trigonal barium nickel fluoride (Ba₂NiF₆) (P3̄m1)
functional: DD-PBE0
net spin moment: 0.22 μ_B/atom

Ti2RuNi2Al5 (P4/mmm), (101) surface, 5.7 Å film
functional: HISS
remark: doubtful: it includes the strain energy of another functional's geometry
surface energy σ: 2.50 J/m2

IrCo2Ni (P-6m2), (11-20) surface, 6.5 Å film
functional: HSE06
electronic DOS in a window of about ±0.2 eV centered on the Fermi energy: 0.236 states/eV per atom
DOS spin polarization near EF: 22.27 %
maximum local spin moment: 2.293 μB

tetragonal Ca-La compound CaLa (P4/nmm)
functional: PBEsol
remark: doubtful
avg. Fermi velocity vF: 2.807 10⁵ m/s